Calculated properties

PbBi, (010) film, about 13 Å thick (on the ordered crystal's own axes) | DFT-PBEsol | density of states within about 0.2 eV of the Fermi energy: 0.500 states/eV per atom